Relaxed structures from a DFT study of these cases:
- an N vacancy with added 2 H near the interface of Si3N4 on Si(001)
- an N vacancy near the interface of Si3N4 on Si(001)

They can include metastable forms and reference structures, such as a clean host or a free molecule. Learned potentials proposed many of the starting structures, and made any amorphous part.

A periodic cell (H20N71Si163, net moment 1 μB), relaxed in r2SCAN:
254
Lattice="11.5491 0 0 0 11.5491 0 0.5542 0.4135 28.1478" pbc="T T T"
N 6.828 3.549 0.009
N 11.367 5.049 0.08
Si 6.571 8.976 0.059
N 6.554 10.666 0.125
H 0.056 6.019 0.252
N 4.008 3.965 0.461
N 4.151 0.267 0.574
Si 9.706 0.479 0.809
Si 9.899 4.559 0.968
Si 9.718 8.488 0.972
Si 2.446 3.49 1.135
Si 5.615 3.815 1.203
Si 2.537 11.552 1.225
Si 2.806 7.738 1.316
Si 5.636 11.436 1.415
Si 5.205 7.845 1.539
Si 9.957 2.379 2.223
Si 2.106 5.676 2.335
Si 9.751 6.39 2.367
Si 5.87 5.814 2.503
Si 9.624 10.214 2.489
Si 5.98 1.934 2.573
Si 2.155 9.654 2.557
Si 2.25 1.826 2.694
Si 5.704 9.687 2.925
Si 8.023 2.159 3.723
Si 0.166 6.046 3.692
Si 0.189 2.142 3.789
Si 7.859 6.041 3.767
Si 0.094 9.877 3.762
Si 3.95 5.763 3.88
Si 7.813 9.84 3.95
Si 4.13 1.927 4.048
Si 3.824 9.727 4.212
Si 0.175 4.098 5.109
Si 7.919 4.068 5.117
Si 0.156 7.91 5.13
Si 0.158 0.212 5.191
Si 7.881 0.259 5.222
Si 7.839 7.873 5.236
Si 4.035 3.917 5.298
Si 3.933 7.688 5.309
Si 3.991 0.112 5.485
Si 9.821 4.033 6.513
Si 9.8 7.83 6.54
Si 9.8 0.154 6.592
Si 2.052 4.004 6.565
Si 6.009 4.006 6.559
Si 2.006 7.814 6.606
Si 5.915 7.812 6.592
Si 2.002 0.177 6.688
Si 6 0.161 6.679
Si 9.808 2.12 7.912
Si 9.808 5.919 7.928
Si 9.8 9.734 7.934
Si 2.031 2.122 7.99
Si 5.969 2.116 7.978
Si 2.044 5.9 7.96
Si 5.958 5.904 7.955
Si 2.051 9.731 7.964
Si 5.959 9.724 7.967
Si 4.003 2.109 9.298
Si 7.907 2.106 9.311
Si 4.001 5.912 9.284
Si 7.884 5.906 9.301
Si 11.7 5.888 9.338
Si 4 9.723 9.291
Si 7.883 9.689 9.319
Si 11.701 9.698 9.344
Si 11.677 2.104 9.354
Si 4 11.672 10.583
Si 7.9 11.673 10.581
Si 11.702 11.668 10.625
Si 3.997 4.024 10.683
Si 7.879 4.023 10.705
Si 11.702 4.013 10.747
Si 4.007 7.798 10.694
Si 7.879 7.772 10.727
Si 11.714 7.771 10.745
Si 5.953 11.667 11.875
Si 5.921 4.022 12.04
Si 9.79 11.605 11.974
Si 2.089 11.685 11.954
Si 2.105 4.02 12.093
Si 9.782 4.015 12.099
Si 9.791 7.729 12.118
Si 2.108 7.773 12.114
Si 5.925 7.766 12.077
Si 5.883 2.011 13.237
Si 2.109 2.035 13.343
Si 9.774 1.995 13.268
Si 2.081 9.786 13.335
Si 6.015 9.786 13.269
Si 9.801 9.694 13.38
Si 5.902 5.866 13.547
Si 2.126 5.871 13.594
Si 9.795 5.859 13.608
Si 7.803 1.884 14.507
Si 4.083 9.916 14.544
Si 11.69 1.982 14.601
Si 4.042 2.05 14.701
Si 7.874 9.642 14.721
Si 11.726 9.713 14.732
Si 7.809 5.783 14.948
Si 11.76 5.856 15.002
Si 4.035 5.88 15.067
Si 7.768 3.625 16.008
Si 4.156 8.155 15.995
Si 7.864 11.618 15.969
Si 11.623 11.676 16.017
Si 11.636 3.735 16.147
Si 4.042 11.71 16.093
Si 7.825 7.786 16.235
Si 11.85 7.904 16.273
Si 4.039 3.707 16.384
Si 9.648 2.979 17.204
H 9.686 9.732 17.271
Si 2.009 11.72 17.336
Si 9.698 0.532 17.362
Si 9.808 8.247 17.416
Si 2.351 8.659 17.384
Si 6.027 11.601 17.418
Si 1.956 3.145 17.473
Si 5.932 8.419 17.541
Si 6.079 3.123 17.622
N 6.072 10.041 18.246
N 2.024 10.223 18.256
N 1.827 1.614 18.383
N 6.203 1.477 18.48
H 1.847 4.211 18.514
H 10.965 5.456 18.635
N 2.975 7.555 18.569
N 9.323 3.797 18.708
N 5.697 7.244 18.819
N 6.426 4.265 18.924
H 6.466 6.593 18.923
H 6.821 10.056 18.953
H 10.158 3.952 19.259
Si 4.18 6.727 19.427
N 3.861 5 19.477
Si 1.589 7.522 19.55
Si 9.955 11.185 19.638
Si 7.953 4.043 19.656
Si 10.366 8.223 19.707
N 11.102 9.855 19.761
Si 1.24 10.189 19.836
H 10.251 1.854 19.944
N 10.899 1.077 20.044
Si 1.002 1.554 19.956
Si 11.319 6.009 19.962
N 1.443 5.962 20.122
Si 6.326 1.632 20.243
Si 5.215 4.231 20.206
Si 2.323 4.528 20.287
N 1.016 3.216 20.53
N 8.637 10.687 20.523
N 1.84 8.828 20.637
N 4.973 2.637 20.713
N 7.643 2.653 20.699
H 4.088 10.48 20.829
N 1.669 11.617 20.779
N 8.276 5.1 21.017
N 9.207 7.904 21.024
H 6.227 8.697 21.004
N 3.978 7.166 21.161
N 10.816 5.297 21.433
N 5.843 0.516 21.535
N 5.631 5.114 21.637
H 6.435 5.725 21.589
Si 8.397 9.427 21.593
Si 9.361 6.274 21.74
Si 3.13 8.54 21.677
Si 11.328 3.641 21.825
N 6.645 9.208 21.777
N 3.94 10.225 21.817
Si 8.311 3.634 21.937
N 3 4.462 21.88
Si 4.845 1.8 22.212
N 9.857 2.874 22.213
Si 4.16 5.753 22.219
Si 5.765 10.546 22.341
Si 2.582 11.525 22.268
N 3.15 1.579 22.456
H 11.549 8.869 22.469
H 11.021 11.619 22.793
Si 2.467 3.144 22.855
N 0.78 3.111 23.125
N 11.317 8.077 23.058
N 2.498 8.245 23.159
N 8.956 9.601 23.292
N 9.19 6.533 23.458
N 8.066 3.856 23.643
N 8.242 1.008 23.825
N 5.441 2.087 23.834
Si 9.186 2.457 23.773
Si 9.809 8.163 23.843
N 2.1 10.886 23.843
N 10.893 11.588 23.803
N 4.176 6.011 23.929
Si 1.155 7.54 23.862
N 1.376 5.89 24.02
N 6.068 10.865 24.029
Si 9.227 11.132 24.175
H 0.553 5.384 24.321
Si 6.615 0.952 24.449
N 3.035 3.57 24.396
H 4.417 7.947 24.367
Si 8.372 5.361 24.482
Si 2.678 9.32 24.463
Si 11.987 2.823 24.768
Si 2.787 5.259 24.751
N 4.331 8.884 24.751
Si 0.776 11.605 24.786
N 7.005 6.3 24.903
N 10.293 2.573 24.993
Si 5.45 5.684 25.024
Si 4.437 2.842 25.077
Si 5.604 9.812 25.336
N 1.412 8.463 25.35
N 1.271 1.555 25.508
N 10.108 8.435 25.573
N 5.196 4.186 25.797
N 11.944 4.159 25.841
N 8.804 10.888 25.86
N 9.096 4.907 26.003
N 11.885 10.753 26.148
N 6.584 1.064 26.194
Si 10.309 3.761 26.197
N 3.908 1.766 26.311
N 6.99 8.868 26.286
Si 11.657 9.07 26.272
Si 6.755 7.097 26.45
Si 8.825 9.27 26.355
N 2.781 5.402 26.489
N 4.763 10.636 26.537
N 5.167 6.569 26.583
Si 2.283 1.762 26.924
Si 8.003 0.43 27.04
Si 5.038 0.693 27.005
Si 1.385 4.618 27.135
Si 4.407 5.114 27.079
H 4.1 10.075 27.057
H 10.289 3.263 27.572
Si 8.564 5.093 27.671
N 7.786 6.603 27.686
Si 11.99 11.11 27.831
N 9.032 1.366 27.914
N 2.028 3.223 27.915
H 2.985 8.331 28.031
N 11.606 9.281 28.034
N 2.027 11.924 27.979
H 7.728 2.997 28.109
H 8.388 7.329 28.064
N 8.847 9.03 28.065

A periodic cell (H20N71Si163, net moment 1 μB), relaxed in r2SCAN:
254
Lattice="11.5491 0 0 0 11.5491 0 0.5542 0.4135 28.1478" pbc="T T T"
N 6.812 3.542 0.004
N 11.357 5.05 0.07
Si 6.552 8.973 0.059
N 6.537 10.663 0.113
H 0.043 6.022 0.233
N 3.995 3.961 0.438
N 4.141 0.276 0.559
Si 9.692 0.481 0.803
Si 9.89 4.564 0.965
Si 9.702 8.485 0.979
Si 2.437 3.493 1.127
Si 5.598 3.816 1.194
Si 2.532 11.557 1.224
Si 2.802 7.744 1.323
Si 5.627 11.442 1.402
Si 5.198 7.847 1.547
Si 9.953 2.382 2.219
Si 2.107 5.682 2.339
Si 9.751 6.392 2.371
Si 5.868 5.814 2.502
Si 9.619 10.219 2.49
Si 5.975 1.939 2.568
Si 2.158 9.662 2.563
Si 2.252 1.833 2.694
Si 5.705 9.699 2.921
Si 8.022 2.165 3.722
Si 0.169 6.054 3.697
Si 0.191 2.149 3.788
Si 7.86 6.046 3.769
Si 0.096 9.886 3.764
Si 3.954 5.771 3.885
Si 4.134 1.932 4.049
Si 7.814 9.849 3.954
Si 3.832 9.735 4.216
Si 0.186 4.105 5.11
Si 7.93 4.075 5.12
Si 0.168 7.921 5.136
Si 0.168 0.221 5.194
Si 7.891 0.268 5.228
Si 7.849 7.881 5.24
Si 4.048 3.924 5.301
Si 3.951 7.698 5.317
Si 4.006 0.12 5.492
Si 9.835 4.043 6.517
Si 9.813 7.842 6.548
Si 9.815 0.166 6.599
Si 2.068 4.014 6.566
Si 6.024 4.017 6.563
Si 2.022 7.827 6.611
Si 5.934 7.826 6.607
Si 2.017 0.186 6.692
Si 6.015 0.171 6.689
Si 9.833 2.133 7.919
Si 9.83 5.928 7.936
Si 9.823 9.747 7.946
Si 2.055 2.134 7.993
Si 5.994 2.13 7.984
Si 2.069 5.911 7.963
Si 5.983 5.912 7.965
Si 2.076 9.743 7.973
Si 5.988 9.74 7.988
Si 4.03 2.124 9.301
Si 7.933 2.123 9.317
Si 4.025 5.923 9.292
Si 7.91 5.915 9.315
Si 11.729 5.899 9.343
Si 4.026 9.737 9.308
Si 7.917 9.711 9.347
Si 11.708 2.12 9.361
Si 11.73 9.712 9.354
Si 7.947 0.158 10.607
Si 4.036 11.694 10.594
Si 11.744 11.685 10.634
Si 4.029 4.034 10.691
Si 7.916 4.03 10.723
Si 4.04 7.807 10.707
Si 7.915 7.78 10.744
Si 11.744 4.028 10.756
Si 11.751 7.781 10.753
Si 5.99 11.69 11.887
Si 2.13 11.707 11.969
Si 9.847 11.655 12
Si 2.147 4.032 12.111
Si 5.952 4.031 12.051
Si 9.83 4.031 12.11
Si 9.835 7.737 12.131
Si 2.144 7.779 12.13
Si 5.96 7.775 12.092
Si 5.924 2.028 13.262
Si 9.874 2.042 13.325
Si 2.13 9.801 13.335
Si 6.053 9.805 13.272
Si 2.145 2.053 13.373
Si 9.838 9.721 13.363
Si 2.176 5.877 13.619
Si 5.948 5.869 13.563
Si 9.857 5.862 13.626
Si 7.87 1.918 14.496
Si 4.128 9.923 14.557
Si 4.073 2.027 14.727
Si 11.784 2.053 14.719
Si 7.922 9.666 14.712
Si 11.759 9.754 14.7
Si 7.865 5.787 14.95
Si 11.82 5.839 15.039
Si 4.091 5.877 15.097
Si 7.913 11.652 15.945
Si 7.888 3.634 16.016
Si 4.251 8.167 16.015
Si 11.656 11.683 16.04
Si 4.052 11.697 16.13
Si 7.901 7.801 16.215
Si 0.37 7.936 16.191
Si 4.076 3.66 16.42
Si 11.817 3.779 16.351
Si 9.759 3.001 17.258
H 9.738 9.727 17.279
Si 9.722 0.533 17.382
Si 9.879 8.241 17.393
Si 2.417 8.662 17.358
Si 6.077 11.634 17.386
Si 2.01 11.688 17.393
Si 6.049 8.484 17.537
Si 6.179 3.13 17.599
Si 2.106 3.18 17.879
N 6.171 10.098 18.226
N 2.012 10.169 18.285
H 4.059 4.909 18.379
N 1.809 1.515 18.483
N 6.26 1.49 18.458
N 3.073 7.56 18.554
H 0.653 7.89 18.584
N 9.429 3.859 18.749
N 6.505 4.267 18.918
H 10.079 4.666 18.872
N 5.833 7.409 18.911
H 6.912 10.13 18.945
H 6.635 6.834 19.136
N 4.036 5.135 19.375
Si 4.317 6.883 19.465
Si 1.69 7.407 19.519
Si 9.914 11.101 19.634
Si 8.032 4.033 19.659
Si 10.305 8.146 19.726
N 1.366 5.796 19.821
N 11.061 9.775 19.786
Si 1.198 10.093 19.856
Si 0.913 1.444 20.012
H 10.197 1.775 20.001
Si 2.206 4.3 20.039
Si 11.243 5.94 20.026
N 10.819 0.975 20.099
Si 6.351 1.618 20.215
Si 5.314 4.234 20.197
N 8.567 10.601 20.477
N 0.872 3.103 20.559
N 1.81 8.709 20.63
N 5.004 2.646 20.679
N 7.677 2.629 20.67
H 4.05 10.468 20.818
N 1.594 11.51 20.83
N 8.294 5.071 21.049
N 9.153 7.847 21.04
H 6.213 8.734 20.953
N 3.953 7.152 21.166
N 5.827 0.497 21.496
N 5.605 5.124 21.627
N 10.863 5.297 21.562
H 6.387 5.765 21.637
Si 8.356 9.379 21.596
N 2.956 4.408 21.682
Si 3.097 8.527 21.69
Si 11.28 3.586 21.838
Si 9.357 6.243 21.794
N 6.604 9.172 21.786
N 3.913 10.203 21.804
Si 8.302 3.598 21.949
Si 4.826 1.781 22.166
N 9.823 2.822 22.24
Si 4.084 5.696 22.17
Si 5.745 10.533 22.326
Si 2.554 11.49 22.274
N 3.128 1.554 22.377
H 11.51 8.834 22.442
Si 2.431 3.127 22.751
H 11.008 11.606 22.797
N 0.762 3.1 23.128
N 11.292 8.07 23.071
N 2.475 8.256 23.173
N 8.93 9.581 23.29
N 9.171 6.523 23.495
N 8.039 3.836 23.653
N 8.221 0.987 23.824
N 5.415 2.057 23.796
Si 9.161 2.437 23.797
N 10.878 11.566 23.808
N 4.132 5.977 23.878
Si 1.133 7.536 23.866
Si 9.789 8.152 23.86
N 2.1 10.884 23.869
H 0.543 5.319 23.962
N 1.373 5.883 23.958
N 6.045 10.85 24.013
Si 9.21 11.113 24.173
N 3.032 3.553 24.291
H 4.403 7.943 24.349
Si 6.592 0.935 24.433
Si 8.342 5.342 24.494
Si 2.664 9.313 24.485
Si 2.751 5.219 24.713
Si 11.973 2.815 24.768
N 4.315 8.867 24.762
Si 0.762 11.598 24.793
N 6.97 6.285 24.885
N 10.277 2.558 25.007
Si 4.409 2.826 25.025
Si 5.411 5.673 24.983
Si 5.588 9.804 25.331
N 1.395 8.441 25.362
N 1.254 1.55 25.512
N 10.092 8.43 25.584
N 5.166 4.17 25.752
N 11.93 4.157 25.829
N 8.786 10.876 25.858
N 9.074 4.893 26.008
N 6.566 1.06 26.177
Si 10.3 3.76 26.198
N 11.877 10.742 26.153
N 3.886 1.77 26.285
N 6.968 8.857 26.281
Si 11.641 9.06 26.281
N 2.762 5.365 26.447
Si 6.719 7.083 26.43
Si 8.805 9.26 26.362
N 5.128 6.554 26.547
N 4.741 10.64 26.522
Si 2.267 1.761 26.924
Si 7.986 0.426 27.03
Si 5.017 0.7 26.986
Si 4.388 5.09 27.044
Si 1.365 4.611 27.121
H 4.093 10.077 27.058
H 10.289 3.276 27.579
Si 8.544 5.09 27.671
N 7.75 6.593 27.67
Si 11.979 11.107 27.834
N 9.016 1.362 27.906
N 2.012 3.222 27.915
H 2.982 8.339 28.037
N 11.59 9.278 28.041
N 2.016 11.924 27.982
H 7.716 2.991 28.109
H 8.341 7.325 28.055
N 8.827 9.018 28.07

A periodic cell (H20N71Si163, charge -1), relaxed in r2SCAN:
254
Lattice="11.5491 0 0 0 11.5491 0 0.5542 0.4135 28.1478" pbc="T T T"
N 6.84 3.535 0.005
Si 6.564 8.956 0.042
N 11.382 5.043 0.074
N 6.553 10.646 0.112
H 0.071 6.014 0.239
N 4.017 3.96 0.423
N 4.155 0.263 0.555
Si 9.706 0.47 0.8
Si 9.905 4.565 0.956
Si 9.713 8.474 0.972
Si 2.461 3.489 1.116
Si 5.616 3.812 1.184
Si 2.545 11.551 1.221
Si 2.814 7.741 1.326
Si 5.64 11.43 1.398
Si 5.211 7.841 1.543
Si 9.96 2.38 2.215
Si 2.12 5.677 2.34
Si 9.763 6.387 2.372
Si 5.877 5.809 2.502
Si 9.628 10.21 2.486
Si 5.983 1.934 2.564
Si 2.167 9.661 2.566
Si 2.264 1.833 2.688
Si 5.713 9.692 2.921
Si 8.027 2.166 3.723
Si 0.18 6.055 3.701
Si 0.199 2.152 3.786
Si 7.867 6.047 3.772
Si 0.102 9.885 3.768
Si 3.963 5.773 3.889
Si 7.821 9.85 3.956
Si 4.141 1.934 4.05
Si 3.841 9.737 4.22
Si 0.187 4.106 5.116
Si 7.93 4.076 5.125
Si 0.172 7.923 5.145
Si 0.17 0.224 5.197
Si 7.893 0.27 5.232
Si 7.851 7.883 5.246
Si 4.049 3.926 5.307
Si 3.953 7.702 5.325
Si 4.008 0.123 5.496
Si 9.834 4.049 6.525
Si 9.814 0.172 6.606
Si 2.067 4.021 6.576
Si 6.022 4.022 6.574
Si 2.025 7.836 6.624
Si 5.935 7.832 6.616
Si 9.814 7.849 6.558
Si 2.018 0.194 6.699
Si 6.015 0.177 6.698
Si 9.824 2.139 7.93
Si 9.824 5.936 7.947
Si 2.047 2.142 8.004
Si 5.986 2.136 7.998
Si 2.063 5.92 7.977
Si 5.977 5.92 7.978
Si 5.984 9.747 7.999
Si 2.075 9.755 7.99
Si 9.819 9.756 7.959
Si 4.018 2.137 9.318
Si 7.924 2.131 9.334
Si 4.018 5.937 9.31
Si 7.904 5.925 9.329
Si 4.025 9.756 9.329
Si 11.697 2.132 9.373
Si 11.72 5.911 9.358
Si 7.91 9.72 9.362
Si 11.724 9.726 9.371
Si 4.025 0.166 10.622
Si 7.929 0.165 10.626
Si 4.014 4.049 10.711
Si 7.906 4.042 10.74
Si 4.027 7.824 10.727
Si 11.729 11.701 10.653
Si 11.73 4.04 10.773
Si 7.902 7.79 10.762
Si 11.739 7.794 10.77
Si 5.979 0.179 11.924
Si 2.112 0.183 11.994
Si 9.827 11.668 12.019
Si 2.128 4.048 12.132
Si 5.94 4.05 12.068
Si 9.817 4.041 12.134
Si 5.946 7.79 12.115
Si 9.821 7.747 12.152
Si 2.127 7.795 12.153
Si 9.873 2.05 13.349
Si 5.928 2.069 13.312
Si 6.009 9.829 13.289
Si 2.143 2.074 13.402
Si 9.808 9.733 13.383
Si 2.083 9.822 13.357
Si 2.152 5.893 13.644
Si 5.922 5.88 13.586
Si 9.847 5.875 13.653
Si 7.884 1.988 14.556
Si 4.077 9.941 14.576
Si 11.779 2.105 14.742
Si 7.878 9.708 14.719
Si 11.713 9.765 14.744
Si 4.07 2.099 14.768
Si 7.845 5.812 14.967
Si 4.064 5.866 15.127
Si 11.803 5.851 15.08
Si 4.152 8.159 16.008
Si 7.876 11.693 15.966
Si 7.921 3.698 16.107
Si 4.028 11.735 16.119
Si 11.646 11.72 16.052
Si 7.798 7.839 16.205
Si 11.85 7.947 16.256
Si 11.832 3.816 16.419
Si 4.07 3.702 16.51
H 9.669 9.818 17.095
Si 9.694 0.678 17.35
Si 9.797 3.147 17.409
Si 9.766 8.34 17.352
Si 2.356 8.619 17.399
Si 2.011 11.678 17.401
Si 6.03 11.653 17.397
Si 5.921 8.474 17.529
Si 6.177 3.188 17.624
Si 2.121 3.174 17.913
H 11.458 5.024 18.021
N 6.085 10.095 18.222
N 2.072 10.157 18.288
N 1.799 1.484 18.494
N 6.244 1.512 18.458
N 2.858 7.479 18.584
N 5.678 7.348 18.841
H 11.851 7.76 18.827
N 9.634 3.975 18.948
N 6.56 4.295 18.946
H 6.411 6.647 18.905
H 6.853 10.084 18.905
H 10.265 6.454 19.288
N 3.97 5.058 19.411
Si 4.158 6.751 19.398
Si 11.027 5.195 19.498
Si 9.966 11.243 19.506
Si 1.468 7.282 19.573
N 11.102 9.933 19.609
Si 8.108 4.056 19.682
Si 9.787 8.764 19.659
N 1.213 5.675 19.833
Si 1.227 10.079 19.829
Si 0.929 1.431 20.03
Si 2.307 4.366 20.006
H 10.217 1.876 20.056
N 10.787 1.04 20.157
Si 6.342 1.671 20.204
Si 5.283 4.285 20.175
N 8.742 10.178 20.214
N 0.911 3.052 20.583
N 1.698 8.666 20.646
N 7.715 2.603 20.662
N 5.019 2.673 20.692
H 4.038 10.458 20.786
N 1.589 11.486 20.834
H 6.21 8.728 20.929
N 9.232 7.815 21.034
N 8.263 5.07 21.096
N 3.911 7.138 21.134
N 10.834 5.143 21.34
N 5.845 0.495 21.477
Si 3.048 8.489 21.646
Si 8.352 9.255 21.644
N 2.946 4.408 21.721
N 5.622 5.109 21.656
H 6.411 5.741 21.664
Si 9.482 6.163 21.696
N 6.611 9.187 21.749
Si 11.29 3.543 21.819
N 3.902 10.188 21.772
Si 8.306 3.584 21.962
Si 4.09 5.693 22.143
Si 4.834 1.789 22.154
N 9.825 2.789 22.267
H 11.556 8.703 22.316
Si 5.721 10.534 22.304
Si 2.564 11.479 22.262
N 3.139 1.54 22.374
Si 2.427 3.121 22.739
H 11.028 11.594 22.801
N 0.76 3.092 23.143
N 11.331 8.059 23.063
N 2.486 8.252 23.162
N 8.947 9.562 23.273
N 9.248 6.47 23.434
N 8.038 3.804 23.675
H 0.633 5.263 23.696
N 8.232 0.956 23.822
N 5.425 2.036 23.792
Si 9.168 2.419 23.808
Si 9.829 8.104 23.829
N 10.894 11.541 23.811
N 4.148 5.973 23.87
Si 1.157 7.516 23.864
N 2.119 10.876 23.868
N 1.379 5.869 23.983
N 6.044 10.829 23.994
Si 9.229 11.1 24.179
N 3.036 3.531 24.294
H 4.404 7.922 24.348
Si 6.598 0.914 24.42
Si 8.378 5.331 24.456
Si 2.676 9.301 24.469
Si 2.774 5.201 24.695
Si 11.977 2.802 24.776
N 4.323 8.848 24.762
Si 0.784 11.583 24.79
Si 5.44 5.658 24.948
N 7.005 6.284 24.854
N 10.28 2.529 25.028
Si 4.42 2.815 25.013
Si 5.594 9.788 25.319
N 1.418 8.421 25.361
N 1.264 1.535 25.517
N 10.108 8.41 25.559
N 5.192 4.156 25.734
N 11.936 4.131 25.848
N 8.807 10.854 25.857
N 9.094 4.898 25.992
N 11.896 10.723 26.149
N 6.581 1.032 26.168
Si 10.305 3.75 26.197
N 3.903 1.76 26.284
N 6.985 8.845 26.271
Si 11.661 9.04 26.269
Si 8.825 9.236 26.349
N 2.781 5.354 26.436
Si 6.743 7.067 26.404
N 5.157 6.538 26.523
N 4.759 10.623 26.52
Si 2.283 1.753 26.918
Si 8 0.406 27.025
Si 5.03 0.685 26.979
Si 4.411 5.08 27.02
H 4.091 10.066 27.037
Si 1.384 4.603 27.114
H 10.263 3.279 27.584
Si 8.565 5.086 27.653
N 7.759 6.583 27.66
Si 11.994 11.093 27.827
N 9.026 1.342 27.905
N 2.034 3.215 27.914
H 8.353 7.314 28.041
H 2.991 8.335 28.041
N 11.601 9.262 28.034
N 2.03 11.914 27.981
H 7.742 2.983 28.112
N 8.841 9.001 28.059
